DFT results

Q: What does r2SCAN+U give for LiVO(PO4) in Pnma?
A: The highest phonon frequency is 1204 cm-1, the highest longitudinal phonon frequency at gamma is 1204 cm-1, the mean phonon frequency is 480 cm-1, the Debye temperature of the mean phonon frequency is 921 K, the widest phonon gap is 169 cm-1 and the zero point energy is 89.3 meV/atom.

Q: What does r2SCAN+rVV10 give for BaIn₂P₂ in P2₁/m, No. 11?
A: The highest phonon frequency is 307 cm-1, the highest longitudinal phonon frequency at gamma is 307 cm-1, the mean phonon frequency is 159 cm-1, the Debye temperature of the mean phonon frequency is 306 K, the widest phonon gap is 42 cm-1 and the zero point energy is 29.7 meV/atom.

Task: estimate the DFT (r2SCAN) result for SrCu(SeO₃)₂ in C2/c, No. 15.
Answer: highest phonon frequency 860 cm-1, mean phonon frequency 341 cm-1, Debye temperature of the mean phonon frequency 654 K, widest phonon gap 79 cm-1, zero point energy 63.4 meV/atom and isochoric specific heat at 298 K 0.476 J/(g K)

Q: What does DFT (r2SCAN) give for K2Mg2Si2O7 in P-31m?
A: The highest phonon frequency is 1017 cm-1, the highest longitudinal phonon frequency at gamma is 1017 cm-1, the mean phonon frequency is 426 cm-1, the Debye temperature of the mean phonon frequency is 816 K, the widest phonon gap is 152 cm-1 and the zero point energy is 79.2 meV/atom.